Compound  Space group  Theory  Density [g/cm³]  Cohesive energy [eV/atom]  States at Fermi level [per eV per atom]  experiment
CaSn3  Pm-3m  r²SCAN  6.18  3.32  0.24  density = 6.01 g/cm³ (273 K)